r2SCAN meta-GGA predicts that Sc at the Σ5 (310)[001] symmetric tilt grain boundary in bcc Mo (one solute atom per 0.78 nm²) (remark: this method missed its lab check) has an E_seg at the most favorable segregation site, relative to a substitutional site in bulk Mo (negative if bound) of -0.34 eV.